Calculated properties

We ran DD-r2SCAN on interstitial C in beta-Si3N4 in P63/m (in its lowest form at each charge) (remark: not checked against measurements) and found that its Ω$_{rel}$ at q = 0 is 5.0 Å^3.